First-principles data

a-In-Ga-O (In:Ga = 1:5) containing an H_i defect, sample #2, 180 atoms by HSE06 (relaxed in HSE06) + transition-state theory with r2SCAN prefactors (remark: a learned potential made the glass; the activation energy is too high, to judge by measurements) => trap-limited defect diffusivity at 100 °C as log10(D in cm²/s), E_F at the CBM, trapping in charge state -1 -19.1, trap-limited defect diffusivity at 200 °C as log10(D in cm²/s), E_F at the CBM, trapping in charge state -1 -15.4, trap-limited defect diffusivity at 300 °C as log10(D in cm²/s), E_F at the CBM, trapping in charge state -1 -13.0, trap-limited defect diffusivity at 400 °C as log10(D in cm²/s), E_F at the CBM, trapping in charge state -1 -11.3